DFT results

crystal, symmetry, functional, result
Zr2TiI6, P21/m, r²SCAN+rVV10, mass density 5.63 g/cc; decomposition energy ΔEd (compound minus competing phases) 17 meV atom⁻¹; crystal binding energy relative to isolated atoms 3.83 eV per atom
WMoRe2B2, Fmm2, DFT (r2SCAN), magnetic moment 0.00 μB/atom